Calculated properties

## reaction Ir(CH2CHCHCH2)(Cp)* → Ir(CH2CHCHCH2)* + (Cp)* on Ir(211) precovered with 5.5 H per nm², 1.82 nm² cell
r2SCAN+rVV10//rev-vdW-DF2 results
remark: the same calculation in rev-vdW-DF2 missed its lab check on clean surfaces' barriers; the barrier may be far too high, as the path may not begin at the reactant's lowest pose; DFT didn't follow the whole path
E_a from the adsorbed reactant: 1.57 eV
saddle-point energy with respect to the gaseous reactant: -2.29 eV

## the reaction Rh(EtCp)(chd)* → Rh(chd)* + (EtCp)* on Rh(100), chd: 1,3-cyclohexadiene
optB88-vdW//rev-vdW-DF2 results
remark: the same calculation in rev-vdW-DF2 missed its lab check; the path may rise further; only an estimate, as no saddle converged
E_a from the adsorbed reactant: 0.17 eV
saddle-point energy with respect to the gaseous reactant: -1.69 eV

## HCOOH(ads) → CHOH(ads) + O(ads) on acetylacetonate-covered Ru(10-15) (1.8 ligands/nm²), 1.69 nm² cell, acac: acetylacetonate
rev-vdW-DF2 results
remark: this method missed its lab check on clean surfaces' barriers; the barrier may be far too high, as the path may not begin at the reactant's lowest pose; the barrier may be too low, as DFT didn't follow the whole path
E_a from the adsorbed reactant: 0.81 eV
E_a,rev (from separately adsorbed products): 1.46 eV